DFT results

When a neutral Nb interstitial in NbAgIn2 (P4/mmm) (32-atom cell) is calculated with optB88-vdW, the density of states within about 0.4 eV of the Fermi level is 0.507 states/eV per atom.

When a neutral Ag vacancy ($\mathrm{V_{Ag}}$) (site 2 of 4) in Ag$_8$Al$_3$ (No. 12) (simulation box of 33 atoms) is calculated with r²SCAN, the density of states within about 0.4 eV of the Fermi level is 0.267 states/eV per atom.

We ran GGA-PBEsol on Hf$_3$Co$_4$Ge$_2$Si$_2$ (No. 12) and found that its density of states within about 0.4 eV of the Fermi level is 0.644 states/eV per atom.

We ran GGA-PBEsol on YRu2Ge2 (I4/mmm) and found that its density of states within about 0.4 eV of the Fermi level is 0.553 states/eV per atom.

When a La dopant on a Sr site ($\mathrm{La_{Sr}}$) in orthorhombic SrCuO$_2$ (sublattice concentration 1/8) is calculated with r²SCAN, the density of states within about 0.4 eV of the Fermi level is 0.220 states/eV per atom.

We ran DFT-LDA on Co$_4$NiAl$_3$ (No. 65) and found that its density of states within about 0.4 eV of the Fermi level is 0.860 states/eV per atom, its spin polarisation near the Fermi level is -16.48 % and its largest spin moment on one atom is 0.331 μB.

We ran GGA-PBEsol on a neutral La vacancy in cubic Laves phase LaAl2 (Fd-3m) (24-atom cell) and found that its density of states within about 0.4 eV of the Fermi level is 0.566 states/eV per atom.

We ran GGA-PBEsol on Al$_4$B$_4$N$_7$P (No. 6) and found that its density of states within about 0.4 eV of the Fermi level is 0.101 states/eV per atom.

When Mg$_8$Pt$_2$Bi$_3$ (No. 65) is calculated with HSE, the density of states within about 0.4 eV of the Fermi level is 0.285 states/eV per atom.

When Pd$_7$AuNi$_4$Zn$_4$ (No. 38) (pair in the middle configuration) is calculated with GGA-PBEsol, the density of states within about 0.4 eV of the Fermi level is 1.213 states/eV per atom, the spin polarisation near the Fermi level is -28.13 %, the net spin moment of the cell is 2.499 μB and the largest spin moment on one atom is 0.302 μB.

We ran HSE12s on a Mo dopant on a Ru site ($\mathrm{Mo_{Ru}}$) in YMnRuC$_2$ (No. 119) (sublattice concentration 1/5) (remark: doubtful: it relaxed to a cell whose proportions differ from the given one's by over 8%) and found that its density of states within about 0.4 eV of the Fermi level is 0.257 states/eV per atom, its spin polarisation near the Fermi level is -6.26 %, its net spin moment of the cell is 13.75 μB and its largest spin moment on one atom is 3.520 μB.

When Hf$_3$Zr$_3$GaBi$_2$ (No. 189) is calculated with GGA-PBEsol, the density of states within about 0.4 eV of the Fermi level is 0.426 states/eV per atom.

When Zr$_5$NbCN$_5$ (No. 123) is calculated with HSE, the density of states within about 0.4 eV of the Fermi level is 0.225 states/eV per atom.

When a neutral Nb vacancy ($\mathrm{V_{Nb}}$) (site 1 of 3) in Nb$_5$Ge (No. 65) (simulation box of 24 atoms) is calculated with GGA-PBEsol, the density of states within about 0.4 eV of the Fermi level is 0.849 states/eV per atom.

We ran SOGGA11 on a W dopant on a Fe site ($\mathrm{W_{Fe}}$) (next to 4 Fe and 4 Ga) in D03 Fe$_3$Ga (sublattice concentration 1/24) and found that its density of states within about 0.4 eV of the Fermi level is 1.086 states/eV per atom, its spin polarisation near the Fermi level is -9.24 %, its net spin moment of the cell is 41.3 μB and its largest spin moment on one atom is 2.303 μB.

We ran HSE on a neutral Cu vacancy ($\mathrm{V_{Cu}}$) in Ba$_4$Cu$_3$O$_6$Se (No. 229) (simulation box of 28 atoms) and found that its density of states within about 0.4 eV of the Fermi level is 0.060 states/eV per atom.

When a neutral Sn vacancy (site 6 of 6) in Sn3Ge2 (C2) (30-atom cell) is calculated with mBEEF, the density of states within about 0.4 eV of the Fermi level is 0.270 states/eV per atom.

When neutral antisite Au on the Sn sublattice ($\mathrm{Au_{Sn}}$) in AuCu$_4$Sn (No. 216) (simulation box of 24 atoms) is calculated with HSE, the density of states within about 0.4 eV of the Fermi level is 0.285 states/eV per atom.

When Cd substituting for In (next to 10 In and 2 Y) in YIn7 (Fm-3m) (1 in 28) is calculated with HSE, the density of states within about 0.4 eV of the Fermi level is 0.425 states/eV per atom.

We ran GGA-PBEsol on a Co dopant on a Ru site ($\mathrm{Co_{Ru}}$) in Ru$_2$NiB$_2$ (No. 127) (sublattice concentration 1/16) and found that its density of states within about 0.4 eV of the Fermi level is 0.661 states/eV per atom.

When a La dopant on an Y site ($\mathrm{La_{Y}}$) in YPtSn (No. 157) (sublattice concentration 1/9) is calculated with HSE, the density of states within about 0.4 eV of the Fermi level is 0.258 states/eV per atom.

When a Zn dopant on a Mg site ($\mathrm{Zn_{Mg}}$) in Mg$_3$Rh$_3$Ge (No. 166) (sublattice concentration 1/12) is calculated with r2SCAN+rVV10, the density of states within about 0.4 eV of the Fermi level is 0.200 states/eV per atom.

We ran GGA-PBEsol on a Hf dopant on a Ta site ($\mathrm{Hf_{Ta}}$) in Zr$_3$Ta$_2$C$_5$ (No. 12) (sublattice concentration 1/6) and found that its density of states within about 0.4 eV of the Fermi level is 0.248 states/eV per atom.

When a neutral Nb vacancy in SrNb6Sn6 (P6/mmm) (26-atom cell) is calculated with GGA-PBEsol, the density of states within about 0.4 eV of the Fermi level is 0.716 states/eV per atom.

We ran MS-PBEl on an In dopant on an Au site ($\mathrm{In_{Au}}$) (next to 10 Au and 2 Ni) in NiAu$_7$ (No. 225) (sublattice concentration 1/28) and found that its density of states within about 0.4 eV of the Fermi level is 0.458 states/eV per atom.

When a neutral Pd vacancy ($\mathrm{V_{Pd}}$) (site 3 of 5) in ScPd$_{14}$Au (No. 123) (simulation box of 32 atoms) is calculated with AM05, the density of states within about 0.4 eV of the Fermi level is 1.369 states/eV per atom.

When Hf$_2$BTe (No. 166) is calculated with optB88-vdW, the density of states within about 0.4 eV of the Fermi level is 0.393 states/eV per atom.

When ZrTeSe (No. 8) is calculated with DFT-LDA, the density of states within about 0.4 eV of the Fermi level is 0.331 states/eV per atom.

When neutral antisite Sb on the Sc sublattice ($\mathrm{Sb_{Sc}}$) (next to 6 Sb) in Sc$_3$Sb$_2$S (No. 164) (simulation box of 24 atoms) is calculated with mBEEF, the density of states within about 0.4 eV of the Fermi level is 0.333 states/eV per atom.

We ran GGA-PBEsol on a B dopant on a N site ($\mathrm{B_{N}}$) (site 5 of 5) in Hf$_6$Zr$_2$CN$_7$ (No. 47) (sublattice concentration 1/14) and found that its density of states within about 0.4 eV of the Fermi level is 0.255 states/eV per atom.

We ran r²SCAN on a Hf dopant on an Y site ($\mathrm{Hf_{Y}}$) (next to 4 Al and 4 Zn) in Y$_4$ZnAl$_3$ (No. 123) (with 12.5% hafnium) and found that its density of states within about 0.4 eV of the Fermi level is 0.460 states/eV per atom.

When a neutral La self-interstitial ($\mathrm{La_{i}}$) in La$_3$SnO$_2$ (No. 139) (simulation box of 30 atoms) is calculated with r²SCAN, the density of states within about 0.4 eV of the Fermi level is 0.434 states/eV per atom.